crystal & space group & functional & result \\
\hline
Y2Ni4InSi3 & P-4m2 & SevenNet-l3i5 (machine-learned potential) & frequency of the lowest Γ-point optical mode (negative values denote imaginary frequencies) 77.55 cm-1 \\
Sr$_{2}$ZrO$_{2}$Te$_{2}$ & #139 & DFT-PBEsol & frequency of the lowest Γ-point optical mode (negative values denote imaginary frequencies) 62.98 cm-1; threshold energy for strong absorption (10 per micrometer) 1.633 eV; optical reflectance for 589 nm light 31.16 %; index of refraction at 589 nm 3.302; imaginary part of the refractive index at 589 nm 0.823; index of refraction at 193 nm 1.685 \\
Sc3O & P63/mcm & DFT-HSE06 & frequency of the lowest Γ-point optical mode (negative values denote imaginary frequencies) 158.8 cm-1 \\
MgAlBr$_{6}$ & #225 & AM05 & frequency of the lowest Γ-point optical mode (negative values denote imaginary frequencies) -42.82 cm-1 \\
Cs2InH4F & P4/mmm & DFT-PBEsol & frequency of the lowest Γ-point optical mode (negative values denote imaginary frequencies) 42.19 cm-1; threshold energy for strong absorption (10 per micrometer) 3.748 eV; optical reflectance for 589 nm light 10.02 %; index of refraction at 589 nm 1.926; imaginary part of the refractive index at 589 nm 0.016; index of refraction at 193 nm 1.482 \\
LiCuSO$_{4}$ & #82 & MACE-MPA-0 (machine-learned potential) & frequency of the lowest Γ-point optical mode (negative values denote imaginary frequencies) 84.80 cm-1 \\
BaBiSeS & #160 & PET-OMat-S (machine-learned potential) & frequency of the lowest Γ-point optical mode (negative values denote imaginary frequencies) 40.79 cm-1 \\
MgTiRh$_{4}$Zn$_{2}$ & #123 & DFT-PBEsol & frequency of the lowest Γ-point optical mode (negative values denote imaginary frequencies) 95.40 cm-1 \\
Rb3SiTe3 & C2/m & DFT-PBEsol & frequency of the lowest Γ-point optical mode (negative values denote imaginary frequencies) 35.67 cm-1; mean electronic dielectric constant ε$_{∞}$ 4.865; n$_{∞}$ (orientational average) 2.206 \\
BaCdZnBi$_{2}$ & #36 & MACE-MPA-0 (machine-learned potential) & frequency of the lowest Γ-point optical mode (negative values denote imaginary frequencies) 30.37 cm-1 \\
MgYAu$_{2}$ & #123 & PET-OMAD-S (machine-learned potential) & frequency of the lowest Γ-point optical mode (negative values denote imaginary frequencies) 62.24 cm-1 \\
FeRh$_{2}$Ga$_{3}$ & #123 & DFT-PBEsol & frequency of the lowest Γ-point optical mode (negative values denote imaginary frequencies) 91.71 cm-1 \\
Ti5Ru7 & P-3m1 & SevenNet-l3i5 (machine-learned potential) & frequency of the lowest Γ-point optical mode (negative values denote imaginary frequencies) -32.91 cm-1 \\
Sn2CdZnSe4 & I-42m & PET-OMat-S (machine-learned potential) & frequency of the lowest Γ-point optical mode (negative values denote imaginary frequencies) 33.25 cm-1 \\
NaGaSb & #12 & DFT-PBEsol & frequency of the lowest Γ-point optical mode (negative values denote imaginary frequencies) 53.52 cm-1 \\
NbW$_{2}$Co$_{4}$ & #107 & PET-OMat-S (machine-learned potential) & frequency of the lowest Γ-point optical mode (negative values denote imaginary frequencies) 77.06 cm-1 \\